Relaxed structures from a DFT study of interstitial N near the interface of SiO2 on Si3N4

They can include metastable forms and reference structures, such as a clean host or a free molecule. Learned potentials proposed many of the starting structures, and made any amorphous part.

A periodic cell (H11N82O75Si97, charge -1), relaxed in r2SCAN:
265
Lattice="11.3 0 0 0 11.3 0 0.0291 0.0511 25.4063" pbc="T T T"
O 6.35 10.173 0.11
Si 6.847 8.633 0.22
Si 3.225 9.776 0.283
N 1.803 6.508 0.38
O 10.295 10.65 0.366
Si 9.693 3.881 0.466
N 10.697 7.875 0.469
O 9.38 5.487 0.63
O 5.025 5.961 0.717
O 11.203 3.449 0.815
N 4.184 8.412 0.821
N 1.667 9.323 0.84
Si 0.956 2.188 0.982
Si 6.104 4.793 0.981
N 3.815 11.203 1.018
Si 5.573 11.007 1.225
N 8.534 3.035 1.349
Si 3.443 3.808 1.271
N 6.322 1.154 1.484
O 2.45 2.551 1.54
Si 10.116 6.634 1.541
N 5.069 3.533 1.642
N 6.627 7.987 1.819
Si 10.414 11.171 1.948
Si 1.659 6.202 2.026
Si 7.903 1.534 2.057
N 0.38 1.118 2.162
N 0.055 5.657 2.202
N 2.797 4.97 2.335
N 7.143 5.28 2.309
N 8.918 0.339 2.444
Si 5.064 8.51 2.371
Si 1.333 9.273 2.55
Si 5.581 2.212 2.635
N 5.251 10.159 2.749
Si 8.067 3.893 2.791
N 11.05 9.833 2.842
Si 3.794 11.115 2.815
Si 7.386 6.913 2.915
N 9.143 7.114 2.939
N 1.591 7.639 3.12
H 10.336 9.177 3.132
N 7.099 2.59 3.359
N 2.409 10.302 3.445
H 3.416 7.438 3.55
N 4.321 1.357 3.563
Si 11.034 4.705 3.571
N 9.525 3.953 3.738
N 4.4 7.619 3.698
H 9.691 1.248 3.807
Si 0.63 1.791 3.818
N 0.913 3.502 3.787
Si 2.427 4.294 3.848
N 10.424 1.409 4.527
Si 9.632 6.744 4.586
N 6.797 7.339 4.554
N 2.412 5.72 4.736
N 11.162 6.095 4.759
Si 1.35 6.986 4.756
N 1.944 1.208 4.856
N 3.461 3.575 5.003
Si 1.896 10.784 5.05
Si 3.53 1.909 5.055
Si 5.217 7.254 5.148
H 7.421 2.45 5.18
N 8.436 5.557 5.172
Si 9.039 4.004 5.442
N 0.347 10.425 5.663
Si 10.29 0.341 5.783
Si 7.745 6.848 5.926
N 9.201 7.817 5.864
N 8.045 2.719 5.954
Si 3.3 5.027 5.964
N 4.848 5.719 6.041
N 1.869 7.744 6.243
N 3.078 10.181 6.197
N 8.927 10.707 6.288
H 10.839 5.012 6.375
H 5.568 10.715 6.383
N 10.193 4.274 6.641
N 5.069 8.32 6.564
N 4.171 1.561 6.654
Si 3.359 8.572 6.808
Si 9.274 9.109 6.909
Si 4.291 11.16 6.929
N 10.75 0.859 7.321
N 2.273 5.194 7.382
Si 5.779 5.297 7.439
N 6.985 6.582 7.419
Si 0.373 10.644 7.362
Si 7.462 2.509 7.54
N 6.055 3.567 7.651
Si 1.838 6.82 7.755
N 7.684 9.198 7.773
Si 7.984 10.927 7.75
N 6.795 0.889 7.92
Si 6.321 8.167 7.862
N 10.76 9.302 7.954
Si 4.668 2.563 8.066
N 1.641 0.21 8.152
Si 10.255 3.794 8.235
N 0.59 3.159 8.291
N 3.176 7.717 8.341
Si 0.539 1.494 8.42
N 8.922 2.724 8.513
Si 1.956 4.075 8.629
N 4.225 10.851 8.668
N 3.263 3.096 8.877
N 4.893 5.552 8.864
N 0.59 6.97 8.956
Si 5.663 0.381 9.225
N 8.873 11.191 9.202
Si 0.236 8.623 9.304
Si 2.609 10.968 9.429
Si 4.298 7.029 9.453
N 5.615 8.16 9.481
Si 9.404 1.484 9.606
N 10.225 4.865 9.58
H 5.261 4.984 9.618
N 5.095 1.869 9.698
N 1.7 9.555 9.878
N 11.091 1.276 9.988
H 9.35 4.894 10.084
N 1.706 4.835 10.171
Si 0.246 5.747 10.202
N 6.455 10.669 10.314
Si 3.57 2.3 10.408
N 2.426 0.99 10.675
Si 8.044 11.196 10.686
N 10.902 8.699 10.9
Si 5.86 9.154 10.852
N 8.437 1.595 11.009
N 3.86 6.498 11.046
H 8.794 7.062 11.043
Si 0.659 0.86 11.383
Si 2.925 5.022 11.355
Si 1.179 9.215 11.472
N 3.674 3.477 11.709
N 11.16 6.256 11.841
Si 9.974 7.551 11.771
O 7.034 8.742 11.937
N 4.458 9.184 11.925
N 8.699 10.754 12.239
Si 3.762 7.641 12.325
N 0.959 10.675 12.293
N 2.032 8.009 12.412
Si 9.084 1.163 12.511
N 10.782 1.583 12.617
O 2.226 5.406 12.788
O 5.62 4.736 12.915
Si 1.146 6.607 12.938
Si 7.437 9.932 13.013
N 6.087 11.056 13.057
Si 4.544 3.53 13.243
N 9.616 8.164 13.331
Si 4.603 10.243 13.332
H 10.182 8.984 13.531
O 5.435 2.241 13.586
O 3.259 11.132 13.562
O 8.058 1.614 13.717
N 4.66 7.042 13.755
Si 1.696 10.732 13.824
Si 6.015 5.953 13.907
O 7.464 6.744 13.895
Si 6.516 1.135 13.98
Si 0.123 1.867 14.15
O 1.255 3.012 14.15
O 0.828 6.863 14.52
Si 8.419 7.931 14.532
O 3.631 3.719 14.618
O 0.878 0.523 14.658
O 1.527 9.402 14.698
N 7.574 9.432 14.664
N 4.845 9.526 14.907
O 10.303 2.229 15.237
O 6.195 5.134 15.307
Si 4.522 7.895 15.254
Si 2.276 3.238 15.404
O 6.381 0.519 15.494
Si 1.532 7.991 15.47
Si 6.28 10.174 15.64
O 3.053 7.593 15.838
O 9.124 7.728 15.97
O 2.437 1.821 16.241
O 5.633 7.36 16.338
O 1.535 4.312 16.415
Si 6.329 5.921 16.711
Si 10.266 1.971 16.83
O 10.487 5.694 16.757
O 0.822 8.187 16.898
O 8.762 1.533 17.152
Si 9.317 6.711 17.214
O 6.134 9.918 17.24
O 0.087 0.9 17.263
O 7.829 6.043 17.317
Si 1.696 0.842 17.372
Si 0.237 4.627 17.382
O 1.974 10.518 17.492
O 10.644 3.309 17.623
O 5.477 5.065 17.742
Si 1.241 9.188 18.124
O 4.679 2.731 18.403
Si 7.977 1.73 18.546
O 7.273 3.189 18.59
O 9.73 7.383 18.638
Si 5.827 10.711 18.628
O 6.848 0.629 18.696
O 2.257 1.521 18.733
O 4.379 0.111 18.81
Si 5.8 3.853 18.751
O 0.666 5.147 18.83
O 11.121 9.603 18.789
Si 3.813 1.594 19.17
O 2.151 8.343 19.192
Si 10.005 8.705 19.558
O 9.062 1.422 19.692
O 8.563 9.412 19.716
O 6.032 9.723 19.899
O 5.725 4.553 20.189
O 3.884 6.516 20.24
Si 0.71 4.952 20.445
Si 2.538 7.409 20.49
O 3.875 2.06 20.713
O 1.832 3.798 20.668
Si 7.381 9.693 20.803
O 1.327 6.4 20.919
O 10.567 4.553 21.105
Si 4.854 5.539 21.123
O 10.584 8.56 21.081
Si 8.994 0.804 21.194
O 7.676 11.164 21.433
O 10.264 11.152 21.449
Si 3.074 3.214 21.524
O 2.918 8.388 21.732
O 3.97 4.488 21.989
O 7.297 8.58 21.966
O 8.989 2.091 22.116
O 5.839 6.393 22.063
Si 10.853 9.815 22.12
O 8.236 4.383 22.18
Si 9.769 3.561 22.252
O 1.128 10.161 22.301
O 11.202 2.83 22.722
O 2.543 2.481 22.835
Si 6.815 7.359 22.925
Si 2.201 9.146 22.957
O 8.087 6.497 23.484
O 10.167 9.446 23.53
Si 1.216 2.996 23.586
O 1.363 4.679 23.742
Si 7.967 4.891 23.707
O 1.264 8.115 23.799
O 3.62 6.586 23.986
O 3.223 9.815 24.033
H 8.833 2.878 24.15
N 9.297 3.794 24.194
N 6.04 7.851 24.357
Si 2.485 5.534 24.569
O 1.167 1.924 24.819
O 6.813 4.615 24.863
O 3.326 4.277 25.142
Si 4.656 7.214 25.112
Si 9.911 9.278 25.123
O 8.415 8.761 25.272
Si 1.055 8.011 25.4

A periodic cell (H11N82O75Si97, charge -1), relaxed in r2SCAN:
265
Lattice="11.3 0 0 0 11.3 0 0.0291 0.0511 25.4063" pbc="T T T"
O 6.367 10.12 0.075
Si 6.854 8.576 0.191
N 1.794 6.458 0.326
Si 3.244 9.753 0.256
O 10.3 10.62 0.315
Si 9.752 3.96 0.39
N 10.721 7.849 0.469
O 5.051 5.9 0.638
O 11.246 3.485 0.818
O 9.312 5.493 0.827
N 4.2 8.372 0.776
N 1.689 9.294 0.81
Si 0.944 2.192 0.943
Si 6.141 4.753 0.95
N 3.84 11.175 0.99
N 8.592 3.031 1.249
Si 3.463 3.774 1.214
Si 5.602 10.975 1.185
N 6.349 1.124 1.422
O 2.463 2.515 1.453
N 5.087 3.497 1.589
Si 10.132 6.649 1.592
N 6.634 7.942 1.794
Si 10.433 11.158 1.904
Si 7.943 1.532 1.959
Si 1.687 6.18 1.986
N 0.391 1.109 2.121
N 0.088 5.671 2.211
N 2.82 4.938 2.284
N 7.132 5.254 2.31
Si 5.08 8.48 2.338
N 8.936 0.326 2.381
Si 1.357 9.26 2.52
Si 5.62 2.184 2.581
Si 8.117 3.879 2.705
N 5.274 10.13 2.712
N 11.072 9.825 2.804
Si 3.822 11.095 2.786
Si 7.401 6.886 2.91
N 9.155 7.141 2.974
N 1.624 7.629 3.084
H 10.357 9.18 3.118
N 7.151 2.57 3.271
N 2.431 10.291 3.42
N 4.354 1.341 3.53
H 3.424 7.442 3.53
Si 11.053 4.702 3.556
N 9.537 3.962 3.703
N 4.412 7.607 3.674
H 9.7 1.23 3.767
Si 0.64 1.782 3.78
N 0.931 3.491 3.754
Si 2.449 4.281 3.806
N 10.431 1.4 4.488
N 6.805 7.321 4.546
Si 9.65 6.746 4.607
N 2.429 5.709 4.691
Si 1.37 6.978 4.72
N 1.962 1.204 4.814
N 11.181 6.093 4.758
Si 3.551 1.903 5.017
N 3.481 3.569 4.969
Si 1.906 10.784 5.02
H 7.416 2.437 5.141
Si 5.224 7.25 5.13
N 8.463 5.555 5.189
Si 9.041 3.988 5.399
N 0.356 10.439 5.645
Si 10.294 0.354 5.765
N 8.032 2.714 5.917
Si 3.304 5.022 5.931
Si 7.751 6.843 5.924
N 9.206 7.817 5.88
N 4.845 5.724 6.031
N 1.888 7.742 6.204
N 3.079 10.188 6.184
H 10.886 4.938 6.312
N 8.932 10.719 6.278
H 5.565 10.715 6.388
N 5.075 8.325 6.542
N 4.174 1.566 6.632
N 10.23 4.208 6.578
Si 3.366 8.576 6.781
Si 9.278 9.122 6.906
Si 4.286 11.169 6.922
N 10.759 0.876 7.304
N 2.267 5.199 7.348
Si 0.384 10.662 7.342
Si 5.772 5.308 7.43
N 6.981 6.591 7.415
Si 7.457 2.518 7.508
N 6.053 3.578 7.633
Si 1.839 6.83 7.722
Si 7.984 10.941 7.737
Si 6.322 8.18 7.847
N 7.686 9.213 7.768
N 6.792 0.902 7.904
N 10.77 9.324 7.941
Si 4.666 2.573 8.044
N 1.639 0.225 8.151
Si 10.261 3.796 8.192
N 0.592 3.166 8.289
N 3.174 7.728 8.316
Si 0.536 1.504 8.421
N 8.917 2.739 8.48
Si 1.955 4.088 8.603
N 4.219 10.869 8.662
N 3.261 3.108 8.854
N 4.885 5.565 8.857
N 0.596 6.994 8.931
Si 5.66 0.4 9.212
N 8.873 11.214 9.189
Si 0.248 8.645 9.288
Si 4.291 7.047 9.437
Si 2.607 10.988 9.429
N 10.225 4.883 9.527
N 5.609 8.179 9.467
Si 9.394 1.513 9.59
H 5.256 5 9.612
N 5.092 1.887 9.684
N 1.706 9.573 9.879
N 11.08 1.304 9.997
H 9.321 5.003 9.959
N 1.702 4.857 10.14
Si 0.241 5.766 10.164
N 6.453 10.689 10.302
Si 3.562 2.319 10.388
N 2.417 1.013 10.674
Si 8.04 11.223 10.67
Si 5.855 9.175 10.837
N 10.898 8.725 10.88
N 8.426 1.626 10.987
N 3.849 6.524 11.034
H 8.792 7.085 10.994
Si 2.912 5.047 11.33
Si 0.64 0.899 11.401
Si 1.166 9.245 11.467
N 3.652 3.498 11.688
Si 9.966 7.568 11.733
N 11.152 6.275 11.806
O 7.031 8.768 11.923
N 4.455 9.206 11.917
N 8.689 10.793 12.229
Si 3.749 7.667 12.315
N 0.935 10.706 12.294
N 2.019 8.036 12.405
Si 9.059 1.207 12.497
N 10.75 1.617 12.669
O 2.207 5.423 12.763
O 5.578 4.752 12.923
Si 1.131 6.627 12.915
Si 7.432 9.962 12.993
N 6.077 11.084 13.045
Si 4.494 3.547 13.232
N 9.601 8.175 13.292
Si 4.599 10.264 13.325
H 10.161 8.999 13.492
O 5.378 2.257 13.589
O 3.247 11.138 13.558
O 8.017 1.685 13.675
N 4.647 7.076 13.751
Si 1.681 10.759 13.822
Si 5.986 5.972 13.905
O 7.442 6.753 13.891
Si 6.492 1.175 13.955
Si 0.022 1.864 14.249
O 1.051 3.105 14.34
O 0.821 6.877 14.502
Si 8.411 7.945 14.5
O 3.541 3.726 14.578
N 7.582 9.455 14.639
O 0.902 0.566 14.669
O 1.486 9.427 14.687
N 4.859 9.563 14.909
O 6.149 5.16 15.313
Si 4.521 7.934 15.251
O 10.166 2.032 15.375
Si 1.52 8.011 15.449
O 6.409 0.563 15.472
Si 2.229 3.292 15.454
Si 6.308 10.217 15.617
O 3.046 7.638 15.819
O 9.138 7.734 15.926
O 2.441 1.864 16.259
O 5.623 7.394 16.346
O 1.625 4.41 16.512
O 10.488 5.689 16.744
Si 6.321 5.953 16.71
O 0.82 8.195 16.887
Si 10.303 1.929 16.992
Si 9.323 6.726 17.176
O 6.226 9.995 17.221
O 0.147 0.862 17.331
O 7.833 6.064 17.282
Si 1.749 0.838 17.372
Si 0.275 4.69 17.416
O 2.03 10.513 17.454
O 10.772 3.317 17.631
O 8.942 1.482 17.683
O 5.502 5.1 17.772
Si 1.263 9.208 18.096
O 4.698 2.734 18.353
O 9.731 7.411 18.593
Si 5.876 10.715 18.633
O 2.297 1.501 18.741
O 7.268 3.213 18.674
O 4.43 0.124 18.777
Si 5.789 3.865 18.759
O 11.146 9.62 18.776
O 6.901 0.608 18.91
Si 7.977 1.783 18.936
O 0.592 5.27 18.877
Si 3.855 1.598 19.144
O 2.201 8.389 19.157
Si 10.005 8.726 19.519
O 8.558 9.425 19.681
O 5.999 9.604 19.808
O 5.643 4.504 20.216
O 3.912 6.548 20.207
O 8.722 1.714 20.379
Si 0.761 5.089 20.481
Si 2.613 7.497 20.466
O 1.78 3.828 20.614
O 3.889 2.093 20.678
Si 7.324 9.553 20.742
O 1.424 6.498 20.944
O 10.573 8.551 21.04
Si 4.774 5.506 21.123
O 10.682 4.854 21.317
Si 3.005 3.195 21.471
O 7.491 10.951 21.53
O 10.121 11.107 21.53
Si 8.753 0.661 21.627
O 2.978 8.486 21.701
O 7.27 8.38 21.827
O 3.85 4.483 21.979
O 5.734 6.305 22.102
Si 10.817 9.773 22.115
O 8.316 4.044 22.204
O 1.087 10.16 22.277
Si 9.967 3.916 22.486
O 11.093 2.726 22.604
O 2.43 2.382 22.72
Si 6.777 7.253 22.875
Si 2.201 9.179 22.933
O 8.656 1.428 23.048
O 8.048 6.361 23.301
Si 1.136 2.914 23.509
O 10.158 9.359 23.521
O 1.348 4.59 23.674
Si 8.054 4.787 23.704
H 9.188 1.057 23.758
O 1.288 8.116 23.767
O 3.601 6.55 23.944
O 3.221 9.843 24.008
N 9.632 4.265 24.14
N 6.059 7.794 24.317
Si 2.468 5.477 24.51
O 1.058 1.887 24.765
O 6.904 4.532 24.857
O 3.324 4.235 25.081
Si 4.658 7.167 25.063
Si 9.917 9.223 25.119
O 8.427 8.688 25.26
Si 1.072 7.983 25.369

A periodic cell (H11N82O75Si97, charge -1), relaxed in r2SCAN:
265
Lattice="11.3 0 0 0 11.3 0 0.0291 0.0511 25.4063" pbc="T T T"
Si 1.008 7.968 0.027
O 6.339 10.179 0.146
Si 6.841 8.641 0.255
Si 3.218 9.768 0.312
N 1.805 6.533 0.423
O 10.275 10.659 0.39
N 10.678 7.879 0.498
Si 9.617 3.886 0.603
O 5.02 5.953 0.727
O 9.31 5.504 0.75
N 4.181 8.41 0.849
N 1.653 9.33 0.865
Si 0.876 2.233 0.992
O 11.116 3.477 1.039
Si 6.113 4.791 0.99
N 3.801 11.2 1.037
Si 3.421 3.808 1.251
Si 5.558 11.008 1.261
N 6.298 1.152 1.538
O 2.411 2.548 1.454
N 8.451 3.039 1.46
N 5.048 3.526 1.627
Si 10.096 6.653 1.598
N 6.62 7.994 1.853
Si 10.393 11.175 1.976
Si 7.865 1.534 2.136
Si 1.653 6.208 2.062
N 0.374 1.107 2.167
N 2.777 4.95 2.344
N 0.045 5.691 2.25
N 7.091 5.284 2.376
Si 5.054 8.511 2.403
N 8.898 0.342 2.483
Si 1.315 9.276 2.577
Si 5.538 2.222 2.661
N 5.225 10.161 2.782
Si 3.766 11.117 2.833
Si 8.001 3.897 2.887
N 11.029 9.832 2.863
Si 7.369 6.917 2.958
N 9.125 7.131 2.994
N 1.588 7.647 3.156
H 10.317 9.184 3.175
N 7.028 2.587 3.449
N 2.389 10.304 3.468
N 4.27 1.365 3.57
Si 11.016 4.696 3.592
H 3.402 7.453 3.583
N 4.39 7.617 3.727
H 9.678 1.238 3.828
Si 0.618 1.781 3.83
N 0.902 3.493 3.807
N 9.505 3.949 3.785
Si 2.415 4.287 3.864
N 10.418 1.394 4.544
Si 9.62 6.734 4.627
N 6.785 7.347 4.595
N 2.403 5.716 4.75
N 11.15 6.083 4.797
Si 1.335 6.98 4.784
N 1.921 1.201 4.887
N 3.446 3.569 5.026
Si 3.506 1.903 5.075
Si 1.882 10.776 5.074
H 7.418 2.45 5.218
N 8.413 5.547 5.208
Si 5.204 7.251 5.178
Si 9.036 4.003 5.489
N 0.334 10.406 5.686
Si 10.28 0.328 5.801
N 9.193 7.798 5.912
N 8.053 2.706 5.992
Si 3.287 5.022 5.981
Si 7.73 6.843 5.962
N 4.835 5.713 6.065
N 3.067 10.168 6.215
N 1.856 7.733 6.272
N 8.919 10.691 6.309
H 10.829 5.021 6.423
H 5.563 10.705 6.388
N 5.053 8.314 6.595
N 4.163 1.547 6.666
N 10.181 4.286 6.691
Si 3.344 8.562 6.835
Si 9.264 9.096 6.943
Si 4.287 11.146 6.937
N 10.74 0.847 7.34
N 2.258 5.182 7.4
Si 0.361 10.63 7.384
Si 5.766 5.285 7.461
N 6.968 6.574 7.452
Si 7.458 2.499 7.569
N 6.048 3.555 7.669
Si 1.826 6.806 7.779
N 7.67 9.19 7.799
Si 7.974 10.917 7.766
N 6.786 0.877 7.937
Si 6.306 8.159 7.888
N 10.75 9.291 7.984
Si 4.662 2.548 8.074
N 1.632 0.196 8.168
N 0.579 3.145 8.32
Si 10.246 3.784 8.276
Si 0.53 1.481 8.436
N 3.164 7.701 8.367
N 8.914 2.713 8.551
Si 1.949 4.061 8.646
N 4.22 10.834 8.678
N 3.254 3.078 8.883
N 4.877 5.533 8.886
N 0.58 6.954 8.983
Si 5.656 0.364 9.239
N 8.861 11.179 9.22
Si 0.231 8.609 9.329
Si 2.606 10.953 9.44
Si 4.288 7.011 9.473
N 5.602 8.146 9.504
Si 9.397 1.468 9.634
N 10.22 4.846 9.626
H 5.248 4.965 9.639
N 5.09 1.853 9.707
N 1.698 9.54 9.896
N 11.086 1.252 10.004
H 9.35 4.873 10.137
N 1.706 4.82 10.192
Si 0.244 5.731 10.231
N 6.443 10.653 10.335
Si 3.568 2.287 10.413
N 2.426 0.975 10.688
Si 8.034 11.174 10.702
N 10.908 8.684 10.929
Si 5.85 9.137 10.871
N 8.431 1.569 11.041
N 3.861 6.48 11.068
H 8.796 7.053 11.078
Si 0.665 0.833 11.39
Si 2.927 5.006 11.372
Si 1.19 9.194 11.492
N 3.703 3.47 11.705
Si 9.979 7.538 11.801
N 11.161 6.239 11.871
N 4.449 9.166 11.946
O 7.021 8.713 11.955
N 8.695 10.715 12.248
Si 3.767 7.618 12.347
N 0.979 10.655 12.312
N 2.038 7.985 12.431
Si 9.09 1.119 12.531
N 10.782 1.539 12.622
O 2.227 5.382 12.809
O 5.679 4.726 12.898
Si 1.151 6.587 12.959
Si 7.431 9.902 13.026
N 6.086 11.028 13.079
Si 4.605 3.516 13.212
N 9.628 8.156 13.362
Si 4.597 10.223 13.35
O 5.494 2.229 13.561
H 10.19 8.981 13.553
O 3.266 11.131 13.595
O 8.091 1.55 13.766
N 4.676 7.008 13.769
Si 1.704 10.714 13.847
Si 6.043 5.932 13.916
O 7.487 6.732 13.93
Si 6.533 1.102 14
O 1.382 2.888 14.012
Si 0.165 1.84 14.126
O 0.833 6.849 14.541
O 3.7 3.704 14.589
Si 8.431 7.93 14.562
O 0.846 0.473 14.689
O 1.567 9.377 14.713
N 7.567 9.417 14.681
N 4.835 9.487 14.916
O 10.415 2.351 15.221
Si 2.327 3.197 15.306
O 6.22 5.098 15.311
Si 4.531 7.851 15.271
O 6.361 0.492 15.514
Si 1.551 7.97 15.486
Si 6.261 10.144 15.65
O 3.064 7.546 15.857
O 9.127 7.761 16.01
O 2.457 1.819 16.212
O 1.527 4.303 16.218
O 5.638 7.307 16.358
O 10.498 5.702 16.693
Si 6.36 5.877 16.719
Si 10.31 2.042 16.803
O 0.843 8.186 16.913
O 8.768 1.659 17.027
Si 0.301 4.654 17.246
Si 9.343 6.706 17.215
O 6.083 9.861 17.243
O 0.092 0.936 17.252
O 7.863 6.022 17.318
Si 1.705 0.859 17.351
O 1.973 10.536 17.479
O 10.725 3.354 17.631
O 5.553 4.992 17.765
Si 1.27 9.199 18.124
Si 8.007 1.668 18.448
O 4.735 2.697 18.49
O 6.843 0.602 18.555
O 0.91 5.229 18.609
Si 5.82 10.684 18.621
O 2.281 1.532 18.71
O 7.339 3.127 18.704
O 9.787 7.343 18.651
Si 5.865 3.813 18.815
O 11.152 9.585 18.814
O 4.384 0.087 18.872
Si 3.818 1.574 19.215
O 2.225 8.389 19.181
O 9.152 1.144 19.457
Si 10.04 8.672 19.575
O 8.584 9.352 19.725
O 6.063 9.717 19.901
O 5.774 4.553 20.235
Si 0.798 4.991 20.206
O 3.927 6.528 20.254
Si 2.578 7.429 20.468
O 1.861 3.826 20.561
O 10.573 4.548 20.63
O 3.818 2.029 20.766
O 1.334 6.418 20.802
Si 7.406 9.667 20.809
Si 9.054 0.755 21.028
O 10.601 8.562 21.108
Si 4.877 5.539 21.151
O 7.727 11.165 21.378
Si 3.029 3.234 21.515
O 10.309 11.174 21.491
O 9.024 2.212 21.673
Si 9.797 3.65 21.796
O 2.909 8.367 21.751
O 3.953 4.489 21.979
O 7.302 8.579 21.992
O 5.861 6.38 22.102
O 8.443 4.491 22.209
Si 10.87 9.812 22.151
O 1.144 10.154 22.331
O 11.112 3.105 22.586
O 2.384 2.575 22.815
Si 6.84 7.347 22.968
Si 2.205 9.124 22.987
O 8.127 6.512 23.522
Si 1.08 3.167 23.555
O 10.169 9.455 23.554
O 1.314 4.812 23.747
Si 8.119 4.899 23.796
O 1.252 8.107 23.828
H 9.189 2.897 24.031
O 3.616 6.625 24.006
O 3.225 9.796 24.059
N 9.342 3.839 24.373
N 6.049 7.854 24.386
Si 2.473 5.59 24.592
O 0.917 2.104 24.779
O 6.851 4.666 24.877
O 3.293 4.307 25.127
Si 4.664 7.22 25.138
Si 9.901 9.286 25.15
O 8.404 8.778 25.291
